{"compound": "ZnCuIr2", "space_group": "P4mm", "system": "(110) slab, thickness t = 5.7 Å", "method": "BEEF-vdW", "remark": "doubtful: it includes the strain energy of another functional's geometry", "specific surface energy [J m⁻²]": 2.12}
{"compound": "Sn3AuSb", "space_group": "P21/c", "system": "(001) slab, thickness t = 17.8 Å", "method": "PET-OMAD-S (machine-learned potential)", "specific surface energy [J m⁻²]": 0.34}
{"compound": "W2VGeSi5", "space_group": "I4mm", "system": "(110) slab, thickness t = 6.8 Å", "method": "rMS-RPBEl", "remark": "doubtful: it includes the strain energy of another functional's geometry", "specific surface energy [J m⁻²]": 2.29}
{"compound": "GaIr2LaGe", "space_group": "P4/nmm", "system": "(100) slab, thickness t = 8.4 Å", "method": "DFT (r2SCAN)", "specific surface energy [J m⁻²]": 1.44}
{"compound": "TiHf4N5", "space_group": "I4/m", "system": "(001) slab, thickness t = 4.5 Å", "method": "hybrid DFT (HSE06)", "remark": "doubtful: it includes the strain energy of another functional's geometry", "specific surface energy [J m⁻²]": 1.60}
{"compound": "Nb8Ir", "space_group": "Fmmm", "system": "(010) surface, 9.7 Å film", "method": "DFT-PBEsol", "specific surface energy [J m⁻²]": 2.98}
{"compound": "TaCuRb2S4", "space_group": "Fddd", "system": "(100) slab, thickness t = 4.1 Å", "method": "MACE-MPA-0 (machine-learned potential)", "specific surface energy [J m⁻²]": 0.85}
{"compound": "TiPtO4", "space_group": "I41md", "system": "(100) surface, 9.7 Å film", "method": "DFT-PBEsol", "specific surface energy [J m⁻²]": 1.21}
{"compound": "AgPdSr2", "space_group": "P4/mmm", "system": "(110) slab, thickness t = 5.3 Å", "method": "HISS", "remark": "doubtful: it includes the strain energy of another functional's geometry", "specific surface energy [J m⁻²]": 0.45}
{"compound": "Sn3RuSr", "space_group": "I4mm", "system": "(100) slab, thickness t = 7.2 Å", "method": "DFT-PBEsol", "specific surface energy [J m⁻²]": 0.87}
{"compound": "IrY3", "space_group": "Pnma", "system": "(100) slab, thickness t = 7.2 Å", "method": "PET-OMAD-S (machine-learned potential)", "specific surface energy [J m⁻²]": 1.21}
{"compound": "BeZn2SSe2", "space_group": "Imm2", "system": "(100) surface, 7.6 Å film", "method": "hybrid DFT (HSE06)", "specific surface energy [J m⁻²]": 0.35}
{"compound": "GaIn3Mg4", "space_group": "P4/mmm", "system": "(110) slab, thickness t = 4.5 Å", "method": "PET-OMAD-S (machine-learned potential)", "specific surface energy [J m⁻²]": 0.62}
{"compound": "Au3SbBi2", "space_group": "Cmcm", "system": "(100) slab, thickness t = 13.6 Å", "method": "hybrid DFT (HSE06)", "remark": "doubtful: it includes the strain energy of another functional's geometry", "specific surface energy [J m⁻²]": 0.52}
{"compound": "ZnCoRhTa", "space_group": "I-4m2", "system": "(100) slab, thickness t = 6.0 Å", "method": "DFT (r2SCAN)", "specific surface energy [J m⁻²]": 2.62}
{"compound": "Sn2CaTe3", "space_group": "P-3m1", "system": "(10-10) slab, thickness t = 3.9 Å", "method": "WC", "remark": "doubtful: it includes the strain energy of another functional's geometry", "specific surface energy [J m⁻²]": 0.48}
{"compound": "Sc4BBrCl4", "space_group": "C2/m", "system": "(010) slab, thickness t = 7.1 Å", "method": "vdW-DF3-opt2", "remark": "doubtful: it includes the strain energy of another functional's geometry", "specific surface energy [J m⁻²]": 1.07}
{"compound": "GaCoRhNb", "space_group": "F-43m", "system": "(110) slab, thickness t = 10.7 Å", "method": "PET-OMat-S (machine-learned potential)", "specific surface energy [J m⁻²]": 1.70}
{"compound": "InSc2N3", "space_group": "P4/nmm", "system": "(100) slab, thickness t = 8.0 Å", "method": "DFT (r2SCAN)", "specific surface energy [J m⁻²]": 2.62}
{"compound": "Mg2LaAs2", "space_group": "P-3m1", "system": "(11-20) surface, 10.9 Å film", "method": "hybrid DFT (HSE06)", "remark": "doubtful: it includes the strain energy of another functional's geometry", "specific surface energy [J m⁻²]": 0.90}
{"compound": "Al5P2As2Sb", "space_group": "R3m", "system": "(11-20) surface, 4.0 Å film", "method": "DFT (r2SCAN)", "specific surface energy [J m⁻²]": 0.64}
{"compound": "Zn2AuNi3", "space_group": "P4/mmm", "system": "(110) slab, thickness t = 4.0 Å", "method": "DFT-PBEsol", "specific surface energy [J m⁻²]": 1.63}
{"compound": "Cs2Cd2SPo2", "space_group": "C2/m", "system": "(010) surface, 11.8 Å film", "method": "DFT (r2SCAN)", "specific surface energy [J m⁻²]": 0.29}
{"compound": "WCo2Ni", "space_group": "I-4m2", "system": "(100) surface, 5.3 Å film", "method": "optPBE-vdW", "remark": "doubtful: it includes the strain energy of another functional's geometry", "specific surface energy [J m⁻²]": 3.07}
{"compound": "ZnIr3Fe2", "space_group": "P4/mmm", "system": "(110) slab, thickness t = 3.8 Å", "method": "DFT-PBEsol", "specific surface energy [J m⁻²]": 2.89}
{"compound": "CuNiCoTi", "space_group": "P4mm", "system": "(110) slab, thickness t = 8.4 Å", "method": "EAM (force field)", "specific surface energy [J m⁻²]": 1.63}
{"compound": "Y2Pt", "space_group": "Pnma", "system": "(001) surface, 8.7 Å film", "method": "DFT (r2SCAN)", "specific surface energy [J m⁻²]": 1.02}
{"compound": "TaN", "space_group": "I41md", "system": "(110) surface, 17.4 Å film", "method": "PET-MAD-S 1.6 (machine-learned potential)", "specific surface energy [J m⁻²]": 3.06}
{"compound": "AlInN2", "space_group": "Pna21", "system": "(010) slab, thickness t = 6.6 Å", "method": "DFT (r2SCAN)", "specific surface energy [J m⁻²]": 1.94}
{"compound": "PtBaSi3", "space_group": "I4mm", "system": "(100) slab, thickness t = 6.6 Å", "method": "hybrid DFT (HSE06)", "remark": "doubtful: it includes the strain energy of another functional's geometry", "specific surface energy [J m⁻²]": 0.92}
{"compound": "Zn2YbAs2", "space_group": "P-3m1", "system": "(11-20) slab, thickness t = 8.3 Å", "method": "rMS-RPBEl", "remark": "doubtful: it includes the strain energy of another functional's geometry", "specific surface energy [J m⁻²]": 0.62}
{"compound": "Pb4CaS5", "space_group": "Immm", "system": "(001) slab, thickness t = 10.4 Å", "method": "hybrid DFT (HSE06)", "remark": "doubtful: it includes the strain energy of another functional's geometry", "specific surface energy [J m⁻²]": 0.55}